SnPdAuTi in F-43m, under 15 GPa pressure by PBE → computed E_g 0.00 eV
TiZrHfN3 in P3m1 by PBEsol → cell volume per atom 10.8 Å3/atom